[DFT (r2SCAN)] Ir₄NeP₁₂ (space group Im3̄): mean atomic volume = 15.4 Å³/atom
[hybrid DFT (HSE06)] OsRuSi₂ (space group P2₁): calculated bandgap = 0.85 eV
[DFT (r2SCAN)] O₄SbSc (space group P2/c): maximum eigenvalue of the hole effective-mass tensor = 5.20 mₑ, vertical energy spacing from the valence band edge to the next band below = 0.56 eV, minimum interband spacing to the next-higher band over near-edge electron states = 1.15 eV, closest approach in energy of the top valence band to the next lower band around the VBM = 0.00 eV, magnitude of the exchange splitting of the conduction band edge = 0.00 eV, magnitude of the exchange splitting of the valence band edge = 0.00 eV
[Boltzmann equation in PET-MAD, on a structure that the potential relaxed and DFT didn't] delafossite CoCuO₂ (space group R3̄m), temperature: 300: orientationally averaged κph at T = 300 K from the BTE with MLIP force constants = 101.25 W/m-K, BTE-calculated κ_latt in the direction of easiest heat flow at 300 K (ML interatomic potential) = 102.06 W/m-K, lowest directional lattice thermal conductivity at 300 K from the Boltzmann transport equation with a machine-learning interatomic potential = 99.63 W/m-K, lattice thermal conductivity anisotropy ratio κ_max/κ_min at 300 K (BTE, machine-learned potential) = 1.02, average lattice thermal conductivity without isotope scattering at 300 K from the Boltzmann transport equation with a machine-learned interatomic potential = 103.96 W/m-K, average phonon linewidth-to-frequency ratio at 300 K from the Boltzmann transport equation with a machine-learned interatomic potential = 1.5 %
[DFT (PBEsol)] LiRh6B4 (space group P-6m2): Allen–Dynes logarithmic average frequency = 22.1 meV, λ⟨ω²⟩ = 281 meV²
[r2SCAN+rVV10] ClO₄Ta (space group P2₁): ΔEf = -1.65 eV atom⁻¹
[DD-r2SCANH with spin-orbit coupling] AgBr₆LaSr (space group P6̄): calculated bandgap = 5.34 eV
[an independent-particle absorption spectrum (r2SCAN, shifted to HSE06's gap)] chalcopyrite AlCuTe₂, gap: HSE06, wavelength: 800, thickness: 500: calculated optical absorption edge minus bandgap = 0.09 eV, n(800 nm) = 2.98, birefringence (λ = 800 nm) = 0.007; vs observed: refractive index 3.3 (chalcopyrite)
[r2SCAN+D4] HfSbI (space group Pmmn): mean atomic volume = 32.8 Å³/atom
[hybrid DFT (HSE06)] MoO₄Rb₂ (space group C2/m): calculated bandgap = 5.97 eV
[DFT (r2SCAN)] As₂Pb₂Sr (space group P3̄m1): ΔEf = -0.68 eV atom⁻¹
[DFT (r2SCAN)] BaNbO₆Ta (space group Pc): energy above the convex hull of competing phases = 1 meV/atom
[HSE06+D3] SnGeI4 (space group Pm): mean atomic volume = 37.3 Å³/atom
[r2SCAN+rVV10] AuGeScTe₃ (space group R3m): mass density = 6.97 g cm⁻³, energy above the convex hull of competing phases = 117 meV/atom, E_coh = 3.79 eV atom⁻¹
[DFT (r2SCAN)] Pb2CuIn3Se7 (space group Cm): mass density = 6.86 g cm⁻³, energy above the convex hull of competing phases = 62 meV/atom, E_coh = 3.23 eV atom⁻¹
[DFT (r2SCAN)] Fe2CoAl (space group F-43m): net spin moment = 1.54 Bohr magnetons per atom